First-principles data

Task: estimate the PET-MAD-S 1.6+D3(BJ) (machine-learned potential) result for rhombohedral LiInF₄ (R3̄m, #166).
Answer: min. optical phonon freq. at Γ (imag. as negative) -102.7 cm^-1

Task: estimate the DFT-PBE result for GaSb-I ((111) in-plane biaxial strain of -1.5%).
Answer: min. optical phonon freq. at Γ (imag. as negative) 214.7 cm^-1

Task: estimate the MACE-MPA-0 (machine-learned potential) result for trigonal YAlBN₃ (P3m1, #156).
Answer: min. optical phonon freq. at Γ (imag. as negative) -68.62 cm^-1

Q: What does DFT-PBE give for LaCo2GeSi (I4mm)?
A: The min. optical phonon freq. at Γ (imag. as negative) is 137.5 cm^-1.